HSE06@PBE gives orthorhombic Zr2O3Te (Pmm2, No. 25) a calculated electronic band gap of 1.11 eV.

GW (G0W0 from PBE) predicts that BaCaYTaO6 (F-43m) has a calculated minimum direct band gap of 4.917 eV.

HSE06@PBE predicts that trigonal Al5GaAs6 (P3m1, No. 156) has a calculated minimum direct band gap of 2.087 eV.

rSCAN gives TiSiN (I-4m2) a DOS within ~0.2 eV of EF of 0.700 states/eV per atom.

MACE-MPA-0 (machine-learned potential) gives Zr3Mo3CN5 (P3m1) a formation energy from the elements of -0.87 eV atom⁻¹.

PET-OMat-S (machine-learned potential) predicts that rhombohedral Au5Sb (R32, No. 155) ((0001) biaxial strain, ε = +0.8%) has an energy relative to the unstrained structure of 0.500 meV per atom and a half-trace of the in-plane stress tensor (compression negative) of 0.554 GPa.

WC gives NiCu (Pm-3m) (at 12 GPa) a net magnetization of 0.07 μB/atom.

GFN1-xTB (tight binding) gives orthorhombic Al3PAs2 (Cmc21, No. 36) (uniaxial strain ∥ [010]: +1.5%) an energy relative to the unstrained structure of 1.325 meV per atom and a uniaxial stress (+ tensile, − compressive) of 1.322 GPa.

MACE-MPA-0 (machine-learned potential) gives tetragonal ordered Si0.5Ge0.5 (I-4m2, No. 119) (under uniaxial strain of +3% in the [110] direction, other dimensions fixed) an energy relative to the unstrained structure of 7.270 meV per atom and a uniaxial stress (+ tensile, − compressive) of 3.505 GPa.

DFT (LDA) gives rhodplumsite (Pb2Rh3S2) ((0001) biaxial strain, ε = -1%) a calculated electronic band gap of 0.00 eV.

DFT (r2SCAN) gives trigonal In2BP3 (P3m1, No. 156) (remark: doubtful: the gap is so narrow that the bands may be crossed or inverted) a calculated minimum direct band gap of 0.122 eV.

DFT (PBEsol) gives tetragonal GaYN2 (P4/mmm, No. 123) a D_calc of 6.231 g/cc, an average nearest-neighbor distance of 2.305 Å, an a-axis lattice constant of 3.285 Å, a c-axis length of 4.610 Å and a mean Y-site bond distance (CN = 6) of 2.317 Å.